DFT results

HSE06-D3(BJ)//r2SCAN+rVV10 run on GaN(0001) with Cl at three quarters of a monolayer relative to the top Ga layer, ligand transfer Cl* + Hhfac → hfac* + HCl, which hands hfac to a top Ga atom (originally bonded to 3 N and 2 Cl), 1.05 nm² supercell (remark: not checked against measurements; other bonds change too; the polar slab has an unscreened field) finished: overall reaction energy, separated reactants to separated products = 0.62 eV, energy of the adsorbed product state with respect to the separated reactants = 0.60 eV
DFT-LDA run on van der Waals bilayer of MoSSe in AbA BcB registry with the S sides of its two S-Mo-Se layers facing each other, out-of-plane pressure of 2 GPa, stacking labeled bottom to top, anions in uppercase (remark: not checked against measurements) finished: interlayer spacing d (between the facing atomic planes) = 2.671 Å, potential step ΔV (upper minus lower vacuum) = -132.6 mV, interlayer shear mode frequency in the rigid-layer approximation = 29.3 cm⁻¹, LB mode frequency (rigid-layer approximation) = 47.1 cm⁻¹, VB1–VB2 splitting at K = 141 meV, site-averaged interlayer electrostatic potential difference φ_upper − φ_lower = -128.7 mV
PW6B95-D3(BJ)//ωB97X-D3(BJ) run on the gas-phase ligand exchange Nb(CH3O)5 + AlCl3 → Nb(CH3O)4Cl + Al(CH3O)Cl2 (remark: not checked against measurements) finished: ΔH_r(T = 298 K) = -23.5 kJ mol⁻¹
r2SCAN molecular dynamics run on free sheet of graphene, one impact of a neutral 50 eV Ar atom, incident along the normal, on a line that passes 0.76 Å from C at the top and 0.86 Å from C at the top, slab at 0 K (remark: one trajectory, not a mean) finished: end-of-run kinetic energy of the non-escaping atoms at t = 269 fs = 12.29 eV, potential energy change at the end of the simulation (269 fs) = 22.08 eV, energy dissipated by the damping representing the surrounding solid by the end of the 269 fs run = 6.83 eV
DD-PBE0 on HSE06 geometries run on monoclinic HfO2, palladium at the hafnium position (PdHf), charge -1, spin 1/2, about C1 symmetry, nucleus: Hf with 7 O at 1.99 to 2.30 Å, 3.92 Å from the atom with the most spin finished: spin density integrated over the atom's Voronoi cell = 0.008 electrons
TASK run on Si-on-Hf substitution near the interface between an orthorhombic Hf0.5Zr0.5O2(100) overlayer and amorphous SiO2, 4.5 Å from interface 1 on the orthorhombic Hf0.5Zr0.5O2 side, site coordinated by 7 O (remark: one site in one model; the same calculation in HSE06 missed its lab check) finished: effective correlation energy U (negative for negative-U behavior), charge state -1 = -0.14 eV
RPBE//rev-vdW-DF2 run on surface reaction CHNH2* → CNH2* + H* over θ-CuAl2(101) (Al/Cu termination) finished: barrier height from the adsorbed reactant to the transition state = 1.10 eV
optB88-vdW//rev-vdW-DF2 run on the reaction Rh(Me-amd)(CO)2* → Rh(Me-amd)(CO)* + CO* on Rh(111) precovered with 5.1 C2H5 per nm², 1.57 nm² cell, Me-amd: N,N'-dimethylacetamidinate (remark: the same calculation in rev-vdW-DF2 missed its lab check on clean surfaces' barriers) finished: difference in gas-referenced transition-state energy between the covered and clean surfaces (covered − clean) = 1.82 eV
RPBE run on hcp Co (space group P63/mmc), Pd on Co's site next to a vacancy of Co, in the lowest form on its migration path finished: solute local moment = 0.3 μB, defect-induced magnetic moment change ΔM = -2.1 μB
r2SCAN meta-GGA run on GaAs, diffusion of gallium-site hafnium via gallium vacancies, path: the lowest for long-range travel, charge -2 finished: diffusion barrier = 1.93 eV
r2SCAN meta-GGA run on amorphous In-Ga-Zn oxide (In:Ga:Zn = 1:3:6), O atom (neighbours Zn at 1.92 Å (which has 3 O), Zn at 1.96 Å (4 O), Zn at 2.03 Å (3 O), In at 2.35 Å (5 O); 2.66 Å from the defect) at an O vacancy (charge 0; the missing O was bonded to 1 Ga and 3 Zn; nearest metals Zn at 1.4 Å, Ga at 1.6 Å, Zn at 2.4 Å, Zn at 2.6 Å and Zn at 3.3 Å) (remark: not checked against measurements; a learned potential made the glass; includes a lasting rearrangement of the glass; with the core hole its sign may differ) finished: O 1s binding energy shift in the initial-state approximation, relative to the O mean in the pristine film = 0.05 eV, initial-state ΔBE(O 1s) vs. the same atom without the defect = 0.34 eV
HSE06 on r2SCAN geometries run on Al interstitial in a-Ge2As3Se5, ground-state site in each structural model, averaged over models (remark: not checked against measurements; a learned potential made the glass; the guest binds to a flaw of the glass in some cells; a charge between them is left out, as it didn't stay on the guest) finished: trap level E_t − E_v (1+/3+) = 0.08 eV
rev-vdW-DF2 run on H2O adsorbed on the Hf/N-terminated HfN(100) surface (remark: this method missed its lab check) finished: energy of adsorption (negative = exothermic) = -0.79 eV
RPBE on rescaled rev-vdW-DF2 geometries run on outdiffusion of atomic hydrogen at the aluminum/ruthenium-terminated RuAl(110) surface, adsorbate density 10.5 H nm⁻² (8/cell), subsurface-to-surface path of the weakest-bound atom between its lowest-energy sites, initial depth up to 2.15 Å, remaining adsorbates on the surface (remark: not checked against measurements) finished: E_a (overall, without ZPE) = 0.06 eV
r2SCAN+rVV10 with HSE06 band edges run on 3R-MoS2 (space group R3m), palladium at the molybdenum position (PdMo), at the chemical-potential limit giving the lowest formation energy, Δμ(Pd) = -0.85 eV, Δμ(Mo) = -2.79 eV (elemental references) (remark: the defect may not keep this charge in a larger cell; not checked against measurements) finished: defect formation energy at the valence band maximum (q = +2) = 3.42 eV
LAK on r2SCAN geometries run on non-crystalline Ga2O3, O atom (bonded to 3 Ga; 3.26 Å from the defect) at interstitial H (charge -1; as H on metal; nearest metals Ga at 1.5 Å, Ga at 2.6 Å, Ga at 2.6 Å, Ga at 2.7 Å and Ga at 3.4 Å) (remark: such values missed their lab check; a learned potential made the glass; usually not the lowest form at this charge) finished: NQCC C_Q for ¹⁷O = 4.80 MHz
HSE06 ΔSCF on r2SCAN+rVV10 geometries run on OH-terminated amorphous SiO2 (4.1 OH nm⁻²), surface O atom (bonded to Si, and to Mo of the adsorbate; accepting an H bond from O; 1.0 Å below the adsorbate-free surface's top heavy atom) beside the adsorbed product of the step O-H* + (O)2MoCl3* → (O)3MoCl2* + HCl (earlier: MoCl5 binds at O-H and loses Cl as HCl, then the grafted group loses Cl as HCl to another O-H), 0.69 nm⁻² coverage (remark: its lab check passed, but had no case like this; one small patch, and a learned potential made the glass; the surface is metastable, as it has a lower form; the product may have lower forms) finished: O 1s core-level binding energy (CLBE, from the surface's pre-adsorption vacuum level, aligned to one measured peak) = 536.78 eV, binding energy offset of the oxygen 1s photoemission peak from the substrate's own peak = -1.39 eV
DFT (PBEsol) run on Mo (space group Im-3m), adsorbed atomic S on the (110) surface, unreconstructed vicinal (5 4 -1) surface, steps along [1-11], 11.5 Å terraces, one S per 8.1 Å of step, S at the step bonded to 1 terrace, 1 step-edge and 2 step-foot Mo (remark: converged only to about 0.04 eV) finished: work function change relative to the clean surface = 0.03 eV
DFT (PBEsol) run on perovskite SrZrO3 with 1 In for Zr and 1 Ta for Zr in 8 formula units, lowest arrangement found, stress-free, space group P-1, pseudocubic axes a ≤ b ≤ c (remark: the same calculation in r2SCAN+rVV10 missed its lab check) finished: ω_soft (E ∥ a) = 111 cm⁻¹, soft-mode frequency along the b axis = 95 cm⁻¹, frequency of the soft mode polarized along c = 149 cm⁻¹, ratio of the soft-mode dielectric strength to the ionic permittivity along a = 0.14, Δε_soft/ε_ion along b = 0.12, fraction of the c-axis ionic permittivity due to the soft mode = 0.12
r2SCAN meta-GGA run on a-In–Ga–Zn–O with cation ratio In:Ga:Zn = 3:2:1, O atom (bonded to 1 In, 1 Ga and 1 Zn; 2.93 Å from the defect) at interstitial H (charge +1; as a hydroxyl; nearest metals Zn at 2.4 Å, In at 2.6 Å, Zn at 2.8 Å, Ga at 3.2 Å and Ga at 3.4 Å) (remark: not checked against measurements; a learned potential made the glass; without the cell's charged background, about 0.2 eV higher per unit of positive charge; with the core hole its sign may differ) finished: O 1s binding energy shift in the initial-state approximation, relative to the O mean in the pristine film = -0.16 eV, initial-state ΔBE(O 1s) vs. the same atom without the defect = 0.21 eV
harmonic transition-state theory on r2SCAN+rVV10//rev-vdW-DF2 run on reaction ZrCpCl3* + H* → ZrCl3* + CpH* on Al-terminated D023-ZrAl3(110) (remark: the same calculation in rev-vdW-DF2 missed its lab check on barriers; only an estimate, as no saddle converged) finished: log10 of the forward rate constant in s⁻¹ at 200 °C, per site at unit coverages = -10.3, log10 of the forward rate constant in s⁻¹ at 300 °C, per site at unit coverages = -6.3, log10 of the forward rate constant in s⁻¹ at 400 °C, per site at unit coverages = -3.5, log₁₀(k_−1/s⁻¹), reverse step, per site with θ = 1 for each reacting adsorbate, T = 300 °C = 1.7
HISS run on interstitial Cl in amorphous In-Ga-Zn oxide (In:Ga:Zn = 4:2:3), mean over sites (remark: a learned potential made the glass; not checked against measurements; a lower hop is often missed; one hop doesn't show how mobile it is) finished: lowest single-jump migration energy of Cl (charge -1) = 1.23 eV
ωB97M-V//ωB97X-D3(BJ) run on gaseous VHEt3, name: triethylhydridovanadium finished: V 3d contribution to the hole orbital after ionisation without geometry relaxation = 94 %, rms radius of the orbital vacated by ionization without geometry relaxation = 1.1 Å
DD-PBE0 on HSE06 geometries run on bixbyite Y2O3, hafnium at the yttrium position (HfY), charge 0, spin 1/2, on the Y site with 6 O at a mean 2.28 Å, about C1 symmetry, nucleus: Y with 6 O at 2.24 to 2.38 Å, 3.81 Å from the atom with the most spin finished: spin density integrated over the atom's Voronoi cell = 0.131 electrons